Ru(0001) with a terrace F density of 1.0 per nm², etch step *RuO3 + *F → RuO3F(g) (the Ru is an adatom, and takes F from the terrace), 1.01 nm² cell by RPBE//r²SCAN+rVV10 (remark: not checked against measurements; other bonds change too; the open-shell product is less sure) -> energy change of reaction through to fully separated products 3.72 eV
free-standing (110) slab of monoclinic (P21/c) ZrO2 with 8 cation layers, bare by r²SCAN+rVV10 (remark: not checked against measurements) -> longitudinal surface stress along the 5.29 Å edge of the surface cell (negative if compressive) -2.70 N/m, surface stress f_⊥ (perpendicular to the 5.29 Å cell edge, positive for tension) 1.62 N/m, absolute off-diagonal component of the surface stress tensor, with one axis along the 5.29 Å cell edge 0.20 N/m
Cl-terminated Si0.5Ge0.5(100)-(2×1) (one Cl per dimer atom), SiH2Cl2 adsorbed, 1.22 nm² cell by optB88-vdW//r²SCAN+rVV10 (remark: not checked against measurements; one random arrangement of the alloy) -> molecular adsorption energy, E(surface + molecule) − E(surface) − E(molecule) -0.33 eV
single Rh adatom at an A-type step on Rh(111) with 50% Mg in the edge row, at every other site by transition-state theory on RPBE with PBEsol's prefactor (remark: the same calculation in r2SCAN+rVV10 missed its lab check on barriers; the adatom is metastable, as it's lower once it enters or rearranges the surface; the added element's arrangement is assumed) -> k_edge per path for hopping along the step foot (T = 25 °C) 0.71 s⁻¹, k_edge per path for hopping along the step foot (T = 100 °C) 260 s⁻¹, k_edge per path for hopping along the step foot (T = 250 °C) 210000 s⁻¹, k_edge per path for hopping along the step foot (T = 400 °C) 9e+06 s⁻¹
the aqueous cleavage of the Ge-O bond of Ge(OH)2F-OGe(OH)3 (a cluster model of GeO2) by HCl, 3 further explicit waters, etchant at 1 mol/L, its parts already together, associative path by ωB97M-V/SMD//B3LYP-D4 (remark: this method missed its lab check; the change with temperature is unreliable) -> Δ‡G at 80 °C (greatest increase from the reactants or any preceding local minimum) 36.6 kJ mol⁻¹, log10 of the pseudo-first-order Eyring rate constant per bond in s⁻¹ at 80 °C and 1 mol/L preassociated etchant 7.5
Li/Hf co-substituted wurtzite GaN with cation-site fractions of 12.5% Li and 25% Hf, stress-free, one quasi-random Ga30Hf12Li6N48 cell, single domain by GGA-PBEsol (remark: the same calculation in r2SCAN+rVV10 missed its lab check) -> d33 piezoelectric coefficient 34.6 pm/V, d31 piezoelectric coefficient -11.3 pm/V, d15 piezoelectric coefficient -2.7 pm/V, piezoelectric strain coefficient d33,f of a laterally clamped film, along c 18.94 pm/V
the reaction MoO(NH2)Cl3* → MoO(NH)Cl3* + H* on Mo/N-terminated β-Mo2N(001) by r²SCAN+rVV10//rev-vdW-DF2 (remark: the same calculation in rev-vdW-DF2 missed its lab check) -> activation energy (E_a) relative to the adsorbed reactant state 1.68 eV
Nb adatom on free-standing 1L 1H-MoS2 with one V_Mo point defect, where it lands by r²SCAN+rVV10 (remark: this method missed its lab check) -> distance from the sheet's mid-plane 0.00 Å
barium-doped tetragonal HfO2 (space group P42/nmc) with Ba on 3.12% of its cation sites and compensating vacancies on 1.56% of its O sites, clamped to the polar phase's (111) plane at -2% biaxial strain, in its own lowest orientation, one quasi-random Hf31BaO63 cell by r²SCAN+rVV10 (remark: this method missed its lab check; the tetragonal cell is distorted, and is tetragonal only on average) -> mean static dielectric constant at fixed strain 26.3, static κ normal to the film at fixed strain, fourfold axis about 55° off the film normal 27.8, smallest principal component of the clamped static dielectric tensor 19.9, intermediate principal low-frequency dielectric constant at constant strain, ionic plus electronic 27.7, largest principal static ε_r at constant strain 31.1
InGaZnO4 (amorphous, low density, 5.24 g/cm³), Zn atom (neighbours O at 1.89, 1.90 and 1.99 Å; nearest metal In at 3.30 Å; 2.07 Å from the defect) at an O vacancy (charge +2; the missing O was bonded to 1 Ga and 2 Zn; nearest metals Zn at 2.1 Å, Zn at 3.1 Å, Zn at 3.3 Å, Zn at 3.4 Å and In at 3.4 Å) by r2SCAN meta-GGA (remark: not checked against measurements; a learned potential made the glass; includes a lasting rearrangement of the glass; without the cell's charged background, about 0.2 eV higher per unit of positive charge; with the core hole its sign may differ) -> ΔE_B(Zn 1s, initial state) with respect to the pristine-film Zn average 1.43 eV, initial-state Zn 1s core-level binding energy shift relative to the same atom in the defect-free structure 1.88 eV
(111) face of silicon with all top-layer atoms singly terminated by CH3, etch step (*Si)3Si(CH3) + HF(g) → (*Si)3SiF + CH4(g) (HF replacing CH3), 1.15 nm² cell by HSE06-D3(BJ)//r²SCAN+rVV10 with a CCSD(T) cluster correction (remark: not checked against measurements) -> adsorption energy ΔE_ads of the unreacted species (more negative = more strongly bound) -0.11 eV, ΣE(isolated products) − ΣE(isolated reactants) -1.34 eV, ΔE (separated reactants → adsorbed products) -1.46 eV, desorption energy of the gas-phase product 0.12 eV
unsupported (100) slab of rutile SnO2 (space group P42/mnm) containing 3 cation layers, bare by one-shot HSE06 on r²SCAN+rVV10 orbitals and geometries (remark: not checked against measurements) -> surface energy per unit area (mean of both faces) 1.34 J/m^2, ΔE vs. bulk rutile (P42/mnm) 848.7 meV per cation